{"compound": "C4 Ge1 Si5", "space_group": "Imm2", "method": "SCAN", "calculated band gap [eV]": 0.0}
{"compound": "iron selenide FeSe", "space_group": "P4/nmm", "system": "lattice fixed to that of FeS", "method": "revTPSS", "calculated band gap [eV]": 0.0}